DFT results

Calculations on an O atom (neighbours Ga at 1.95 Å (which has 4 O), Zn at 1.98 Å (4 O), Ga at 2.06 Å (5 O), Zn at 2.11 Å (4 O); H at 2.26 Å; 2.26 Å from the defect) at interstitial H (charge 0; as H on metal; nearest metals Zn at 1.8 Å, Ga at 2.1 Å, Ga at 2.4 Å, Ga at 2.6 Å and Ga at 3.3 Å) in InGaZnO4 quenched into the amorphous state at 3 K ps⁻¹ with HSE06 on r2SCAN geometries (remark: a learned potential made the glass; the structure isn't a minimum in HSE06; this form is never the stable one in HSE06) yield a Fermi contact coupling A_iso of ¹⁷O of -46.0 MHz, a principal ¹⁷O HFCC (smallest in magnitude) of -21.0 MHz, a principal value of A(¹⁷O) with the second-largest magnitude of -21.0 MHz and a ¹⁷O hyperfine principal value (largest in magnitude) of -96.0 MHz.